DFT results

[r²SCAN] Ti2FeKO6 (Amm2): magnetic moment = 0.00 μB per atom
[r²SCAN] Au6MgSb (P4/mmm): magnetic moment = 0.00 μB per atom
[r²SCAN] BaYFe2O6 (Pc): magnetic moment = 0.40 μB per atom
[r²SCAN] PaPS (I4/mmm): magnetic moment = 0.00 μB per atom
[r²SCAN] FeK2H7 (Imm2) (remark: the magnetic order is undecided): magnetic moment = 0.00 μB per atom
[r²SCAN] VNaH4 (P-6): magnetic moment = 0.00 μB per atom
[r²SCAN] Pt3LaSi (P4mm): magnetic moment = 0.00 μB per atom
[r²SCAN] HgPt3Y4 (Pm): magnetic moment = 0.00 μB per atom